DFT results

r2SCAN meta-GGA gives Ba4Au3Ge20 (Pm-3n) a cohesive energy of 3.91 eV/atom.
r2SCAN meta-GGA predicts that Ru2VSi (Fm-3m) has a cohesive energy of 6.13 eV/atom.
r2SCAN+rVV10 gives SrSn2Se4 (Fdd2) (remark: it relaxed far from the starting structure) a cohesive energy of 3.77 eV/atom.
r2SCAN+rVV10 gives anti-ReO3 Cu3N a cohesive energy of 4.05 eV/atom.
r2SCAN meta-GGA predicts that monoclinic KClO3 (P2_1/m) has a cohesive energy of 2.94 eV/atom.
r2SCAN meta-GGA gives CsTa3O6(SeO3)2 (P-3m1) a cohesive energy of 5.86 eV/atom.
r2SCAN meta-GGA predicts that B2 GdRh has a cohesive energy of 5.51 eV/atom.
r2SCAN+rVV10 gives NiTa2O6 (P42/mnm) a cohesive energy of 7.04 eV/atom.
r2SCAN meta-GGA predicts that α-MnAs has a cohesive energy of 3.50 eV/atom.
r2SCAN meta-GGA gives spinel CdIn2S4 a cohesive energy of 3.34 eV/atom.
r2SCAN meta-GGA predicts that manganocolumbite (MnNb2O6) has a cohesive energy of 6.44 eV/atom.
AFQMC predicts that α-BeCl2 (structure from r2SCAN with the rVV10 vdW correction) has a cohesive energy of 3.77 eV/atom. Experiment gives BeCl2 (phase not stated) a cohesive energy of 3.66 eV per atom (heats of formation).
r2SCAN meta-GGA predicts that ZnAs (Pbca) has a cohesive energy of 2.36 eV/atom.
r2SCAN meta-GGA predicts that Ge-I has a cohesive energy of 3.88 eV/atom. Measurements on it find a cohesive energy of 372 kJ/mol (0 K).
r2SCAN+rVV10 predicts that α-Mn2O3 (Pbca) has a cohesive energy of 5.22 eV/atom. In experiments on it, the cohesive energy is 4.686 eV per atom (rhombic, 0 K).
r2SCAN+rVV10 gives tetragonal scheelite BiVO4 a cohesive energy of 5.32 eV/atom.